First-principles data

LiNbOsPb [F-43m] / WC / reciprocal of the direction-averaged inverse hole effective mass: 0.488 m0
BaSrLa4Zn2O10 [I422] / SevenNet-l3i5 (machine-learned potential) / aggregate shear-wave velocity VS: 2.824 km s⁻¹ / elastic-constant Debye temperature TD: 376.7 K